At the HSE06, as a correction to r2SCAN level, the (21-34) surface of La3YO6 (R-3) shows an electron affinity by HSE06 of -0.01 eV and an ionisation energy by HSE06 at the most stable face of 5.38 eV.

At the HSE06, as a correction to r2SCAN level, the (110) surface of LiBO2 (I-42d) shows an electron affinity by HSE06 of -0.99 eV and an ionisation energy by HSE06 at the most stable face of 8.21 eV.